Simulation summary

Calculations on Ir4RhHf5 in P4/mmm (lattice parameters set to Hf5RhCo4 values) with DFT-r2SCAN yield a mean distance to the nearest neighbour of 2.724 Å and a mean distance from the Ir site to its 8 nearest neighbours of 2.728 Å.
Calculations on NiIr6Co2 in Fmmm (lattice parameters set to Co2Pt6Ni values) with DFT-r2SCAN yield a mean distance to the nearest neighbour of 2.685 Å and a mean distance from the Ir site to its 12 nearest neighbours of 2.708 Å.
With DFT-HSE06, we obtain for Bi2ScSeS3Cl in Cm (+1.5% (001) biaxial strain, out-of-plane dimension fixed) a mean distance to the nearest neighbour of 2.701 Å, a shortest distance from Cl to its first shell of neighbours of 3.177 Å and a longest distance from Cl to its first shell of neighbours of 4.218 Å.
Calculations on lithium orthoniobate in I-42m (lattice parameters set to Li3VO4 values) with DFT-PBEsol yield a mean distance to the nearest neighbour of 1.871 Å and a mean distance from the Nb site to its 4 nearest neighbours of 1.844 Å.
Calculations on CuHgTa in P4/nmm (lattice parameters set to TaAgCu values) with DFT-r2SCAN yield a mean distance to the nearest neighbour of 2.708 Å and a mean distance from the Hg site to its 12 nearest neighbours of 2.891 Å.
With DFT-HSE06, we obtain for Sc2Sr2O5 in P4/mmm (-2.25% (100) biaxial strain, out-of-plane dimension fixed) a mean distance to the nearest neighbour of 2.146 Å, a shortest distance from Sc to its first shell of neighbours of 1.930 Å and a longest distance from Sc to its first shell of neighbours of 2.048 Å.
With DFT-HSE06, we obtain for Sn2Ga2AgLiSe8 in Imm2 (lattice parameters set to LiAgAl2Sn2Se8 values) a mean distance to the nearest neighbour of 2.572 Å and a mean distance from the Ga site to its 6 nearest neighbours of 2.604 Å.
Calculations on aluminum(I) oxide in I4_1/amd (lattice parameters set to Sc2O values) with DFT-r2SCAN yield a mean distance to the nearest neighbour of 2.227 Å and a mean distance from the Al site to its 3 nearest neighbours of 2.398 Å.
With DFT-PBEsol, we obtain for Sn3Se4 in Pbam (lattice parameters set to Pb3Se4 values) a mean distance to the nearest neighbour of 2.738 Å and a mean distance from the Sn site to its first shell of neighbours of 2.997 Å.
Calculations on HfCa2S4 in Pbam (lattice parameters set to Sr2HfS4 values) with DFT-r2SCAN yield a mean distance to the nearest neighbour of 2.653 Å and a mean distance from the Ca site to its 7 nearest neighbours of 3.019 Å.
Calculations on BaInVF6 in P3m1 (spins up-up-down) with DFT-PBEsol yield a mean distance to the nearest neighbour of 2.119 Å.
With DFT-PBEsol, we obtain for GdLi3Sb2 in P-3m1 (lattice parameters set to Li3AcSb2 values) a mean distance to the nearest neighbour of 2.900 Å and a mean distance from the Gd site to its 14 nearest neighbours of 3.554 Å.
With DFT-r2SCAN, we obtain for Ba3Bi2O7 in I4/mmm (+3% biaxial strain in the (001) plane, other dimensions held) a mean distance to the nearest neighbour of 2.359 Å, a shortest distance from Ba to its first shell of neighbours of 2.567 Å and a longest distance from Ba to its first shell of neighbours of 3.189 Å.
With DFT-HSE06, we obtain for 4H-zinc sulphide (sheared by +3.6% between the [0001] and [1-100] axes) a mean distance to the nearest neighbour of 2.342 Å, a shortest distance from S to its first shell of neighbours of 2.341 Å and a longest distance from S to its first shell of neighbours of 2.358 Å.
With DFT-HSE06, we obtain for VSc2AsO8 in Amm2 (+2.25% (001) biaxial strain, out-of-plane dimension fixed) a mean distance to the nearest neighbour of 1.751 Å, a shortest distance from O to its first shell of neighbours of 1.649 Å and a longest distance from O to its first shell of neighbours of 1.776 Å.
With DFT-PBEsol, we obtain for InAgOS in P2_1/c (lattice parameters set to AgGaOS values) a mean distance to the nearest neighbour of 2.278 Å and a mean distance from the In site to its 3 nearest neighbours of 2.179 Å.
With DFT-r2SCAN, we obtain for Cu3SrGe4O12 in Im-3 (+2% (001) biaxial strain, out-of-plane dimension fixed) a mean distance to the nearest neighbour of 1.979 Å, a shortest distance from Sr to its first shell of neighbours of 2.609 Å and a longest distance from Sr to its first shell of neighbours of 2.637 Å.
With DFT-r2SCAN, we obtain for NbTi3C2N2 in R-3m (lattice parameters set to Zr3NbC2N2 values) a mean distance to the nearest neighbour of 2.262 Å and a mean distance from the Ti site to its 6 nearest neighbours of 2.285 Å.
Calculations on Ga2S2Te in I4_1md with DFT-HSE06 (remark: doubtful: the cell may not be fully relaxed) yield a mean distance to the nearest neighbour of 2.349 Å, a shortest distance from Ga to its first shell of neighbours of 2.297 Å and a longest distance from Ga to its first shell of neighbours of 2.559 Å.
Calculations on ordered ScNbFeSi0.5Ge1.5 in Cm (+1.5% (100) biaxial strain, out-of-plane dimension fixed) with DFT-r2SCAN yield a mean distance to the nearest neighbour of 2.465 Å, a shortest distance from Si to its first shell of neighbours of 2.246 Å and a longest distance from Si to its first shell of neighbours of 2.790 Å.
Calculations on Pd3CoZr8 in P4/mmm (lattice parameters set to Ti8CoPd3 values) with DFT-PBEsol yield a mean distance to the nearest neighbour of 2.645 Å and a mean distance from the Zr site to its first shell of neighbours of 2.879 Å.
With DFT-r2SCAN, we obtain for Ga4SbBi3 in R3m (sheared by +2.25% between the [1-100] and [0001] axes) a mean distance to the nearest neighbour of 2.707 Å.
With DFT-PBEsol, we obtain for MgHg2SSe2 in P-3m1 (lattice parameters set to Cd2MgSSe2 values) a mean distance to the nearest neighbour of 2.716 Å and a mean distance from the Hg site to its 6 nearest neighbours of 2.775 Å.
Calculations on TiBaAs2 in P6_3/mmc (lattice parameters set to BaHfAs2 values) with DFT-r2SCAN yield a mean distance to the nearest neighbour of 2.859 Å and a mean distance from the Ti site to its 6 nearest neighbours of 2.711 Å.